Mn6PtNiN2 (P4/mmm, No. 123), biaxially strained by +2.4% in the (001) plane, cell otherwise fixed by LDA -> mean distance to the nearest neighbour 2.003 Å, shortest distance from N to its first shell of neighbours 1.814 Å, longest distance from N to its first shell of neighbours 1.876 Å
NbOS, 2D slab, biaxial in-plane strain ε = -1.2% by PBEsol -> mean distance to the nearest neighbour 2.195 Å, height between the outermost atoms 2.732 Å, shortest distance from Nb to its first shell of neighbours 2.072 Å, longest distance from Nb to its first shell of neighbours 2.072 Å
ZrO2 (Ccce), on the lattice of TiO2 by PBEsol -> mean distance to the nearest neighbour 1.993 Å, mean distance from the Zr site to its 6 nearest neighbours 2.112 Å
RuN (P-62m, No. 189), with the lattice vectors of TaN by PBEsol -> mean distance to the nearest neighbour 1.997 Å, mean distance from the Ru site to its first shell of neighbours 2.136 Å
Ba2HfReO6 (P4/mmm), +1.12% shear strain between [110] and [001] by PBE -> mean distance to the nearest neighbour 2.221 Å, shortest distance from O to its first shell of neighbours 2.053 Å, longest distance from O to its first shell of neighbours 2.122 Å
Sn2S3Se (Imm2, No. 44), biaxially strained by +1.5% in the (001) plane, cell otherwise fixed by r2SCAN -> mean distance to the nearest neighbour 2.605 Å, shortest distance from Sn to its first shell of neighbours 2.577 Å, longest distance from Sn to its first shell of neighbours 2.720 Å
Sr2RuNbO6 (I4/m, No. 87), biaxially strained by -1.5% in the (001) plane, cell otherwise fixed by PBE -> mean distance to the nearest neighbour 2.109 Å, shortest distance from Ru to its first shell of neighbours 2.001 Å, longest distance from Ru to its first shell of neighbours 2.027 Å
Sc3B5N8 (P3m1, No. 156), with the lattice vectors of Al3B5N8 by r2SCAN+D3(BJ) -> mean distance to the nearest neighbour 1.739 Å, mean distance from the Sc site to its first shell of neighbours 2.092 Å
AgAuMn2As2 (P-4m2, No. 115), with the lattice vectors of AgCuMn2As2 by PBEsol -> mean distance to the nearest neighbour 2.433 Å, mean distance from the Au site to its 12 nearest neighbours 2.751 Å
TiSnNbS6 (P3m1, No. 156), under uniaxial strain of +2% in the [11-20] direction, other dimensions fixed by PBE+D3(BJ) -> mean distance to the nearest neighbour 2.483 Å, shortest distance from Sn to its first shell of neighbours 2.525 Å, longest distance from Sn to its first shell of neighbours 2.544 Å
Ga5AlN4P2 (P3m1, No. 156), biaxially strained by -4.5% in the (0001) plane, cell otherwise fixed by PBE -> mean distance to the nearest neighbour 1.993 Å, shortest distance from Ga to its first shell of neighbours 1.935 Å, longest distance from Ga to its first shell of neighbours 2.202 Å
MgCdNF (P3m1, No. 156), biaxially strained by +3% in the (0001) plane, cell otherwise fixed by PBEsol -> mean distance to the nearest neighbour 2.065 Å, shortest distance from F to its first shell of neighbours 2.054 Å, longest distance from F to its first shell of neighbours 2.054 Å
cubic BaTiO3 (Pm-3m), +1.2% shear strain between [001] and [110] by PBE -> mean distance to the nearest neighbour 2.175 Å, shortest distance from Ti to its first shell of neighbours 2.011 Å, longest distance from Ti to its first shell of neighbours 2.011 Å
portlandite CaH2O2, biaxially strained by +4.5% in the (0001) plane, cell otherwise fixed by PBE+D3(BJ) -> mean distance to the nearest neighbour 1.265 Å, shortest distance from H to its first shell of neighbours 0.974 Å, longest distance from H to its first shell of neighbours 0.974 Å
LaScF6 (P2/m, No. 10), with the lattice vectors of LaLuF6 by PBE -> mean distance to the nearest neighbour 2.243 Å, mean distance from the Sc site to its 8 nearest neighbours 2.275 Å
Sc3Al2N5 (Immm, No. 71), biaxially strained by +1% in the (001) plane, cell otherwise fixed by PBEsol -> mean distance to the nearest neighbour 2.132 Å, shortest distance from N to its first shell of neighbours 2.092 Å, longest distance from N to its first shell of neighbours 2.253 Å
hexagonal La2O3 (P-3m1), +1.5% biaxial strain in the (10-10) plane, other dimensions held by PBEsol -> mean distance to the nearest neighbour 2.433 Å, shortest distance from La to its first shell of neighbours 2.364 Å, longest distance from La to its first shell of neighbours 2.743 Å
spinel CdIn2Se4, under uniaxial strain of +2.4% in the [111] direction, other dimensions fixed by PBE -> mean distance to the nearest neighbour 2.746 Å, shortest distance from In to its first shell of neighbours 2.801 Å, longest distance from In to its first shell of neighbours 2.810 Å
ScHf2Nb (Pmm2, No. 25), biaxially strained by -3% in the (001) plane, cell otherwise fixed by PBEsol -> mean distance to the nearest neighbour 2.913 Å, shortest distance from Nb to its first shell of neighbours 2.883 Å, longest distance from Nb to its first shell of neighbours 3.125 Å
InGa2Al3As6 (Cm, No. 8), biaxially strained by -1.5% in the (001) plane, cell otherwise fixed by PBEsol -> mean distance to the nearest neighbour 2.445 Å, shortest distance from Ga to its first shell of neighbours 2.432 Å, longest distance from Ga to its first shell of neighbours 2.473 Å
InSbTe3, 2D slab, biaxial in-plane strain ε = -0.75% by PBEsol -> mean distance to the nearest neighbour 2.951 Å, height between the outermost atoms 7.123 Å, shortest distance from In to its first shell of neighbours 2.853 Å, longest distance from In to its first shell of neighbours 3.111 Å
V2FeO6, 2D slab by PBEsol -> mean distance to the nearest neighbour 1.914 Å, height between the outermost atoms 1.945 Å, lattice constant a 4.997 Å, mean distance from the V site to its 6 nearest neighbours 1.906 Å
Ti3Al5 (P4/mmm, No. 123), with the lattice vectors of Mo3Al5 by PBE -> mean distance to the nearest neighbour 2.706 Å, mean distance from the Ti site to its 12 nearest neighbours 2.791 Å
Na4SnO3 (Cc, No. 9), biaxially strained by -2.4% in the (100) plane, cell otherwise fixed by r2SCAN -> mean distance to the nearest neighbour 2.145 Å, shortest distance from Sn to its first shell of neighbours 2.018 Å, longest distance from Sn to its first shell of neighbours 2.029 Å
TiSiC2 (P6_3mc, No. 186), with the lattice vectors of HfSiC2 by PBEsol -> mean distance to the nearest neighbour 2.003 Å, mean distance from the Ti site to its 4 nearest neighbours 2.083 Å
PbO, 2D slab, with the lattice vectors of SnO by PBE -> mean distance to the nearest neighbour 2.306 Å, height between the outermost atoms 2.541 Å, mean distance from the Pb site to its 4 nearest neighbours 2.306 Å
Ge3S2Se4, 2D slab by PBEsol -> mean distance to the nearest neighbour 2.474 Å, height between the outermost atoms 3.063 Å, lattice constant a 3.500 Å, lattice constant b 18.26 Å, mean distance from the Ge site to its 6 nearest neighbours 2.503 Å
InGaSb2 (P3m1, No. 156), under uniaxial strain of +2% in the [11-20] direction, other dimensions fixed by PBEsol -> mean distance to the nearest neighbour 2.709 Å, shortest distance from Sb to its first shell of neighbours 2.669 Å, longest distance from Sb to its first shell of neighbours 2.835 Å
Ti2Se3S, 2D slab, biaxial in-plane strain ε = +3% by PBE -> mean distance to the nearest neighbour 2.520 Å, height between the outermost atoms 3.204 Å, shortest distance from Ti to its first shell of neighbours 2.436 Å, longest distance from Ti to its first shell of neighbours 2.681 Å
WSeTe (P-6m2), +1.5% biaxial strain in the (0001) plane, other dimensions held by PBE+D3(BJ) -> mean distance to the nearest neighbour 2.641 Å, shortest distance from Se to its first shell of neighbours 2.568 Å, longest distance from Se to its first shell of neighbours 2.568 Å
CuAlTe2 (I-42d), +2.4% uniaxial strain along [110], other dimensions held by PBE -> mean distance to the nearest neighbour 2.631 Å, shortest distance from Al to its first shell of neighbours 2.674 Å, longest distance from Al to its first shell of neighbours 2.689 Å
Mn2OSe (P-4m2), +2% biaxial strain in the (001) plane, other dimensions held by PBEsol -> mean distance to the nearest neighbour 2.113 Å, shortest distance from Se to its first shell of neighbours 2.503 Å, longest distance from Se to its first shell of neighbours 2.503 Å